First-principles data

| Compound | Symmetry | Method | Remark | Energy relative to the composition-weighted average of Cu$_2$CdSnSe$_4$ and Ag$_2$CdSnSe$_4$ in their I$\bar{4}$2m forms [meV atom⁻¹] |
|---|---|---|---|---|
| monoclinic Cu$_3$AgCd$_2$Sn$_2$Se$_8$ | C2 | WC | doubtful: it includes the strain energy of another functional's geometry | 1.827 |